Calculated properties

The ligand transfer F* + Hhfac → hfac* + HF, which hands hfac to a top Zn atom (originally bonded to 4 F and 1 O) on fluorinated wurtzite ZnO(10-10), with 11.9 F per nm² (1.34 nm² cell) was studied in ωB97M-V//r2SCAN+rVV10 (remark: not checked against measurements; the surface is metastable, as it has a lower form), where its binding energy of the reactant on the surface before reaction (negative if bound) equals -0.93 eV, its E_rxn, isolated reactants to isolated products equals -0.38 eV, its final-state energy before desorption, relative to the separated reactants equals -0.66 eV and its product desorption energy equals 0.28 eV.
gaseous C2H5Cl (name: chloroethane) was studied in r2SCAN-D4//ωB97X-D3(BJ), where its IE_ad equals 10.59 eV.
Within r2SCAN with spin–orbit coupling + a Boltzmann size-effect model, HfMo2 (space group No. 227) (orientation-averaged, single crystal, diffuse surface scattering (p = 0)) (remark: not checked against measurements; its bulk resistivity comes from a calculation that missed its lab check) is found to have a resistivity at 295 K for a film thickness of 5 nm of 23.6 μΩ·cm, a resistivity at 295 K for a film thickness of 10 nm of 18.0 μΩ·cm, a resistivity at 295 K for a film thickness of 20 nm of 15.0 μΩ·cm and a resistivity at 295 K for a film thickness of 50 nm of 13.1 μΩ·cm.
An O atom (bonded to 3 Ga; 3.01 Å from the defect) at interstitial H (charge -1; as H on metal; nearest metals Ga at 1.6 Å, Ga at 2.4 Å, Ga at 2.6 Å, Ga at 2.9 Å and Ga at 2.9 Å) in Ga2O3 in the amorphous state was studied in DFT-r2SCAN (remark: such values missed their lab check; a learned potential made the glass; the structure isn't a minimum in HSE06; usually not the lowest form at this charge), where its nuclear quadrupole coupling constant C_Q of ¹⁷O equals 5.77 MHz and its asymmetry parameter η of the electric field gradient tensor equals 0.80.
Within HSE06 + Boltzmann transport with a constant mean free path, LiNi2P2 (space group No. 139) (r²SCAN geometry) (remark: not checked against measurements) is found to have an orbital contribution to the transverse MR ratio (3-axis avg., B·λ = 100 T·nm) of 1.1 %, an orbital contribution to the transverse MR ratio (3-axis avg., B·λ = 1000 T·nm) of 31 %, a longitudinal orbital MR ratio [ρ(B) − ρ(0)]/ρ(0) at Bℓ = 100 T nm, three-axis mean of 0.59 % and a longitudinal orbital MR ratio [ρ(B) − ρ(0)]/ρ(0) at Bℓ = 1000 T nm, three-axis mean of 16 %.
CaIn (space group No. 221) (r²SCAN geometry) was studied in DFT-PBEsol (remark: the lattice has imaginary phonons at 295 K in one or more functionals), where its ρ₀ × λ, isotropic constant electron mean free path equals 12.2 ×10⁻¹⁶ Ω m².
Within r2SCAN+rVV10, the ligand transfer F* + NbCl5 → Cl* + NbFCl4, which hands Cl to a top Al atom (originally bonded to 3 O and 3 F) on fluorinated α-Al2O3(0001), with 15.3 F per nm² (1.37 nm² cell) is found to have a ΔZPE of adsorption before reaction of 0.01 eV.
Within DFT-r2SCAN, interstitial O in amorphous Ga-Zn oxide (Ga:Zn = 1:1) (at a site where it rests at charge 0 as a peroxide ion, with O bonded to Ga at 1.98 Å, Zn at 2.15 Å, and O bonded to Ga at 1.92 Å, Zn at 1.98 Å, Zn at 2.15 Å, Fermi level at the conduction band minimum, against ½O2) (remark: a learned potential made the glass; not checked against measurements, and a related check on crystals missed; a single hole may be bound too weakly; one site in one model) is found to have an E_f (q = -1) of -0.13 eV.
Within r2SCAN ΔSCF on r2SCAN+rVV10 geometries, a Cl atom (in Cl2MoO2; bonded to Mo) of reacted MoO2Cl2 (split into ClMoO2 (on Ga and N) and Cl (on Ga)) on bare GaN(10-10) (coverage 1.01 per nm²) (remark: not checked against measurements; other products may be lower) is found to have a Cl 2p3/2 initial-state shift vs. Mo-bound Cl in MoO2Cl2(g) of -0.81 eV.
Within DFT-r2SCAN, polar orthorhombic (Pca21) Hf0.5Zr0.5O2 with uncompensated vacancies on 1.56% of the O sites ((001) film at 0% biaxial strain, one quasi-random Hf16Zr16O63 cell, single domain, axis 1 the long one and 3 along the polarization as counted from fluorite) (remark: not checked against measurements) is found to have a C44 of 91 GPa, a C55 of 89 GPa and a C66 of 129 GPa.
Within DFT-HSE06, a carbon atom occupying an oxygen lattice site next to an aluminum atom occupying a zirconium lattice site in HfZrO4 (space group No. 7) (ordered alloy, lowest-energy configuration for each charge state) (remark: not checked against measurements) is found to have a relaxation volume ΔV_rel of the 0 charge state of 4.1 Å³.
the gas-phase reaction AlH2(OMe) → AlH + MeOH was studied in transition-state theory on ωB97M-V//PBE0-D3(BJ) (remark: not checked against measurements), where its decadic logarithm of k∞ in s⁻¹ at a temperature of 200 °C equals -19.2, its decadic logarithm of k∞ in s⁻¹ at a temperature of 300 °C equals -13.5 and its decadic logarithm of k∞ in s⁻¹ at a temperature of 400 °C equals -9.4.
A hydrogen interstitial defect in rutile TiO2 (space group No. 136) (charge +1, Cs symmetry, local vibrational mode: the highest of 2, mainly a stretch of O-H) was studied in HSE06 at r2SCAN's lattice (remark: the perfect host has unstable modes in r2SCAN), where its harmonic frequency ω equals 3602 cm-1.
Within PBE0-D3(BJ)/SMD//B3LYP-D4 with 12 explicit outer waters, the aqueous half-reaction [Ge(OH)3(H2O)2]⁺ + 2 e⁻ ⇌ [Ge(OH)3]⁻ + 2 H2O (remark: the method's mean absolute error on like measurements is 0.19 V) is found to have an E° vs SHE of -0.40 V.
one Li atom on a substrate-free GaSe single layer with an isolated Se vacancy in the uppermost Se plane was studied in rev-vdW-DF2 on r2SCAN+rVV10 geometries (remark: the same calculation in r2SCAN+rVV10 missed its lab check), where its energy of the transition state for crossing the sheet, with the free atom as zero equals -0.99 eV and its energy at the through-sheet saddle point with respect to an adatom on the defect-free sheet equals 0.22 eV.
the gas-phase reaction Sn(iPr)(NMe2)3 → SnH(NMe2)3 + propene was studied in ωB97M(2)//PBE0-D3(BJ) (remark: not checked against measurements), where its one-step enthalpic barrier at 298 K equals 303.5 kJ mol⁻¹.